First-principles data

Task: estimate the r²SCAN result for intermetallic TiNi5Cu2 (I4/mmm) ((001)-plane biaxial strain: +1.6%, cell clamped out of plane).
Answer: strain energy per atom 7.160 meV atom⁻¹ and ⟨σ_∥⟩ (tension positive) 6.222 GPa

Q: What does GGA-PBEsol give for Al2 As1 Ga3 N1 P3 (C222_1) (under biaxial strain of +1.5% in the (001) plane)?
A: The strain energy per atom is 3.557 meV atom⁻¹ and the ⟨σ_∥⟩ (tension positive) is 2.067 GPa.